Calculated properties

EuSiF6 (space group R-3m) was studied in r2SCAN meta-GGA, where its electrons per atom (filled shells, F 2p) equals 5.3 and its band centre from the valence band top (filled shells, F 2p) equals -8.32 eV.
Within r2SCAN meta-GGA, KZnBr3·2H2O (space group P2_1/c, No. 14) is found to have a nearest neighbours (O–H) of 0.97 Å, a nearest neighbours (Zn–O) of 2.03 Å, a nearest neighbours (Zn–Br) of 2.37 Å and a nearest neighbours (K–O) of 2.77 Å.
RhIr2Pt (space group R3m, No. 160) was studied in r2SCAN meta-GGA, where its nearest neighbours (Ir–Ir) equals 2.68 Å, its nearest neighbours (Rh–Ir) equals 2.68 Å and its nearest neighbours (Pt–Pt) equals 2.73 Å.
TiTaW4 (space group Cmmm, No. 65) was studied in r2SCAN meta-GGA, where its energy of formation equals -0.08 eV/atom.